{"compound": "CNCO adsorbed on Co(0001)", "method": "rev-vdW-DF2", "smallest bond length between C of the adsorbate and Co of the surface [Å]": 1.88, "max. C-N bond length (adsorbate) [Å]": 1.34, "r(C–O) within the adsorbate [Å]": 1.18}